## ZnO (space group P63mc)
PBE results
theoretical band gap E_g: 0.69 eV
expt.: ZnO (hexagonal, P63mc): band gap = 3.35 eV